optB88-vdW//rev-vdW-DF2 run on reaction Rh(acac)(cod)* → Rh(cyclo[CH2CH2CHCHCH2CHCHCH])(acac)* + H* on Rh(111) precovered with 23.5 B per nm², 1.57 nm² cell, acac: acetylacetonate, cod: 1,5-cyclooctadiene (remark: the same calculation in rev-vdW-DF2 missed its lab check on clean surfaces' barriers; the layer has a lower arrangement that the search missed; the surface itself rearranges; the search may have missed a lower arrangement of the layer; it binds differently on the clean surface) finished: energy of the transition state less that on the clean surface, both relative to the gas = 0.95 eV